Calculated properties

a collision-limit estimate on PBE0-D3(BJ) with Lindemann falloff gives the gas-phase reaction Ru(cymene)(tmm) → Ru(tmm) + cymene (cymene: p-cymene, tmm: trimethylenemethane) (remark: not checked against measurements) a decadic logarithm of the maximum rate coefficient in s⁻¹ at 300 °C in 100 Pa of N₂ of -7.0.